Calculations on Ti3Nb3Si2 (P21/m) (2 + 2 superlattice) with PET-MAD-S 1.6 (machine-learned potential) yield a formation energy of -0.35 eV per atom.

With HSE06 hybrid DFT, we obtain for ordered Ta₀.₅Nb₀.₅Pd (Pccm) (2/2 SL) a formation energy of -0.45 eV per atom.